Computed values

* orthorhombic TiW5 in Cmmm, no. 65: r2SCAN+D4 incompressibility 283 GPa
* trigonal Ta4CN in P-3m1, no. 164: DFT-r2SCAN incompressibility 281 GPa
* tetragonal PrAg2Sn2 in I4/mmm, no. 139: r2SCAN+rVV10 incompressibility 79 GPa
* tetragonal La4HfN5 in I4, no. 79: DFT-r2SCAN incompressibility 127 GPa
* orthorhombic KAg3Al2 in Cmcm, no. 63: DFT-r2SCAN incompressibility 49 GPa
* hexagonal ThCo2Ga3 in P6/mmm, no. 191: DFT-r2SCAN incompressibility 131 GPa
* hexagonal KCa(CO3)F (potassium calcium fluorocarbonate) in P-6m2, no. 187: DFT-r2SCAN incompressibility 60 GPa
* tetragonal Mn3GeN in I4/mcm, no. 140: DFT-r2SCAN incompressibility 104 GPa
* tetragonal Ta2ZnGa2Al3 in P-4m2, no. 115: DFT-r2SCAN incompressibility 141 GPa
* tetragonal Cu2MgSiSe4 in I-42m, no. 121: DFT-r2SCAN incompressibility 67 GPa
* orthorhombic Mg3(BO3)2 (trimagnesium diborate) in Pnnm, no. 58: DFT-r2SCAN incompressibility 136 GPa
* monoclinic Sr3Nb5O15 in C2/m, no. 12: DFT-r2SCAN incompressibility 200 GPa
* hexagonal InZr3N2 in P63/mmc, no. 194: DFT-r2SCAN incompressibility 169 GPa
* cubic NaLuCu6O8 in Pm-3, no. 200: r2SCAN+U incompressibility 165 GPa
* orthorhombic Zr3NiC in Cmcm, no. 63: DFT-r2SCAN incompressibility 149 GPa
* marcasite-type osmium ditelluride: DFT-r2SCAN incompressibility 130 GPa